## Ca2La2NSb2 (space group No. 139)
r2SCAN+rVV10 results
remark: metallic, and in good metals electrons carry most of the heat
bulk over shear modulus: 1.68
longitudinal sound speed: 4.61 km/s
transverse sound speed: 2.66 km/s
mean sound speed: 2.95 km/s
Debye temperature: 293 K
minimum lattice thermal conductivity: 0.62 W/(m K)

## cerium palladium silicide (CePd2Si2) (space group No. 139)
DFT (r2SCAN) results
remark: metallic, and in good metals electrons carry most of the heat
bulk over shear modulus: 2.11
longitudinal sound speed: 5.20 km/s
transverse sound speed: 2.80 km/s
mean sound speed: 3.13 km/s
Debye temperature: 357 K
minimum lattice thermal conductivity: 0.88 W/(m K)

## Y-Ir-Pd-Sn compound Y3Ir2PdSn3 (space group No. 189)
DFT (r2SCAN) results
remark: metallic, and in good metals electrons carry most of the heat
bulk over shear modulus: 2.33
longitudinal sound speed: 4.38 km/s
transverse sound speed: 2.29 km/s
mean sound speed: 2.56 km/s
Debye temperature: 276 K
minimum lattice thermal conductivity: 0.65 W/(m K)

## calcium hafnium zirconium nitride (Ca3HfZr2N6) (space group No. 12)
DFT (r2SCAN) results
bulk over shear modulus: 1.30
longitudinal sound speed: 7.77 km/s
transverse sound speed: 4.79 km/s
mean sound speed: 5.28 km/s
Debye temperature: 665 K
minimum lattice thermal conductivity: 1.7 W/(m K)

## Sr-Au-Ga compound SrAuGa6 (space group No. 123)
DFT (r2SCAN) results
remark: metallic, and in good metals electrons carry most of the heat
bulk over shear modulus: 2.95
longitudinal sound speed: 3.67 km/s
transverse sound speed: 1.77 km/s
mean sound speed: 1.99 km/s
Debye temperature: 218 K
minimum lattice thermal conductivity: 0.54 W/(m K)

## Sr5Sn2As6 (space group Pbam)
r2SCAN+rVV10 results
bulk over shear modulus: 1.69
longitudinal sound speed: 4.02 km/s
transverse sound speed: 2.31 km/s
mean sound speed: 2.57 km/s
Debye temperature: 249 K
minimum lattice thermal conductivity: 0.51 W/(m K)

## cobalt sulfide (CoS) (space group No. 176)
DFT (r2SCAN) results
bulk over shear modulus: 1.00
longitudinal sound speed: 3.82 km/s
transverse sound speed: 2.50 km/s
mean sound speed: 2.74 km/s
Debye temperature: 308 K
minimum lattice thermal conductivity: 0.70 W/(m K)

## As3Sb (space group No. 166)
r2SCAN+rVV10 results
remark: metallic, and in good metals electrons carry most of the heat
bulk over shear modulus: 1.74
longitudinal sound speed: 3.43 km/s
transverse sound speed: 1.96 km/s
mean sound speed: 2.17 km/s
Debye temperature: 223 K
minimum lattice thermal conductivity: 0.48 W/(m K)

## CNZr6 (space group No. 163)
DFT (r2SCAN) results
remark: metallic, and in good metals electrons carry most of the heat
bulk over shear modulus: 2.26
longitudinal sound speed: 5.76 km/s
transverse sound speed: 3.04 km/s
mean sound speed: 3.40 km/s
Debye temperature: 381 K
minimum lattice thermal conductivity: 0.93 W/(m K)

## AsLa4SbSe2 (space group No. 10)
r2SCAN+rVV10 results
remark: metallic, and in good metals electrons carry most of the heat
bulk over shear modulus: 1.79
longitudinal sound speed: 4.38 km/s
transverse sound speed: 2.48 km/s
mean sound speed: 2.76 km/s
Debye temperature: 264 K
minimum lattice thermal conductivity: 0.54 W/(m K)

## Au-In compound Au3In4 (space group No. 12)
DFT (r2SCAN) results
remark: metallic, and in good metals electrons carry most of the heat
bulk over shear modulus: 4.17
longitudinal sound speed: 3.11 km/s
transverse sound speed: 1.33 km/s
mean sound speed: 1.50 km/s
Debye temperature: 157 K
minimum lattice thermal conductivity: 0.40 W/(m K)

## Y-Rh-Sn compound Y6RhSn2 (space group No. 189)
DFT (r2SCAN) results
remark: metallic, and in good metals electrons carry most of the heat
bulk over shear modulus: 2.89
longitudinal sound speed: 4.00 km/s
transverse sound speed: 1.95 km/s
mean sound speed: 2.19 km/s
Debye temperature: 215 K
minimum lattice thermal conductivity: 0.48 W/(m K)

## Mg-Rh-Pd compound Mg4RhPd (space group No. 123)
DFT (r2SCAN) results
remark: metallic, and in good metals electrons carry most of the heat
bulk over shear modulus: 1.66
longitudinal sound speed: 5.04 km/s
transverse sound speed: 2.92 km/s
mean sound speed: 3.24 km/s
Debye temperature: 372 K
minimum lattice thermal conductivity: 0.90 W/(m K)

## Ba-La-Ni compound BaLa2Ni9 (space group No. 166)
DFT (r2SCAN) results
remark: metallic, and in good metals electrons carry most of the heat
bulk over shear modulus: 3.10
longitudinal sound speed: 4.35 km/s
transverse sound speed: 2.07 km/s
mean sound speed: 2.33 km/s
Debye temperature: 278 K
minimum lattice thermal conductivity: 0.76 W/(m K)

## cobalt niobium sulfide (CoNb4S8) (space group No. 194)
DFT (r2SCAN) results
remark: metallic, and in good metals electrons carry most of the heat
bulk over shear modulus: 1.32
longitudinal sound speed: 5.59 km/s
transverse sound speed: 3.43 km/s
mean sound speed: 3.79 km/s
Debye temperature: 432 K
minimum lattice thermal conductivity: 1.0 W/(m K)

## BaCr2S4 (space group Pmmn)
DFT (r2SCAN) results
bulk over shear modulus: 2.04
longitudinal sound speed: 5.16 km/s
transverse sound speed: 2.81 km/s
mean sound speed: 3.13 km/s
Debye temperature: 329 K
minimum lattice thermal conductivity: 0.75 W/(m K)

## As2La2OSc2 (space group No. 139)
DFT (r2SCAN) results
remark: metallic, and in good metals electrons carry most of the heat
bulk over shear modulus: 1.81
longitudinal sound speed: 5.19 km/s
transverse sound speed: 2.93 km/s
mean sound speed: 3.26 km/s
Debye temperature: 350 K
minimum lattice thermal conductivity: 0.80 W/(m K)

## titanium platinum carbide (Ti3PtC) (space group No. 74)
DFT (r2SCAN) results
remark: metallic, and in good metals electrons carry most of the heat
bulk over shear modulus: 1.92
longitudinal sound speed: 6.32 km/s
transverse sound speed: 3.50 km/s
mean sound speed: 3.90 km/s
Debye temperature: 480 K
minimum lattice thermal conductivity: 1.3 W/(m K)

## Fe-Ni-Zn compound FeNiZn (space group No. 107)
DFT (r2SCAN) results
remark: metallic, and in good metals electrons carry most of the heat
bulk over shear modulus: 2.13
longitudinal sound speed: 5.51 km/s
transverse sound speed: 2.96 km/s
mean sound speed: 3.30 km/s
Debye temperature: 432 K
minimum lattice thermal conductivity: 1.2 W/(m K)

## La-Mg-In compound La2Mg12In7 (space group No. 147)
DFT (r2SCAN) results
remark: metallic, and in good metals electrons carry most of the heat
bulk over shear modulus: 3.15
longitudinal sound speed: 3.87 km/s
transverse sound speed: 1.83 km/s
mean sound speed: 2.06 km/s
Debye temperature: 209 K
minimum lattice thermal conductivity: 0.49 W/(m K)

## copper cobalt oxide (Cu2CoO4) (space group No. 227)
r2SCAN+U results
bulk over shear modulus: 2.81
longitudinal sound speed: 6.80 km/s
transverse sound speed: 3.34 km/s
mean sound speed: 3.75 km/s
Debye temperature: 518 K
minimum lattice thermal conductivity: 1.6 W/(m K)

## bodieite (Bi2O10STe2)
DFT (r2SCAN) results
bulk over shear modulus: 1.74
longitudinal sound speed: 3.33 km/s
transverse sound speed: 1.90 km/s
mean sound speed: 2.11 km/s
Debye temperature: 255 K
minimum lattice thermal conductivity: 0.65 W/(m K)

## strontium platinum phosphide (SrPt4P6) (space group No. 15)
DFT (r2SCAN) results
bulk over shear modulus: 1.96
longitudinal sound speed: 5.32 km/s
transverse sound speed: 2.93 km/s
mean sound speed: 3.27 km/s
Debye temperature: 376 K
minimum lattice thermal conductivity: 0.93 W/(m K)

## Ca2IrZn2 (space group C2/m)
DFT (r2SCAN) results
remark: metallic, and in good metals electrons carry most of the heat
bulk over shear modulus: 2.37
longitudinal sound speed: 3.61 km/s
transverse sound speed: 1.88 km/s
mean sound speed: 2.10 km/s
Debye temperature: 222 K
minimum lattice thermal conductivity: 0.52 W/(m K)